Simulation summary

When LaScCo2Te2 in P-4m2 is calculated with DFT-PBEsol (remark: doubtful: it includes the strain energy of another functional's geometry), the ΔH_mix relative to ScCoTe (F-43m) and LaCoTe (F-43m) is 71.09 meV per atom.